| crystal | method | remark | bond dissociation energy at 0 K [eV] |
|---|---|---|---|
| gas-phase dissociation AsMe2(tBu) → AsMe(tBu) + CH3 | CCSD(T)//ωB97X-D3(BJ) | not checked against measurements | 2.76 |